{"compound": "dysprosium aluminate(100)", "space_group": "Pnma", "system": "outermost layer 2 O, subsurface Dy, from the bulk band edges", "method": "r²SCAN", "remark": "4f levels left out", "VBM depth below vacuum [eV]": 7.1}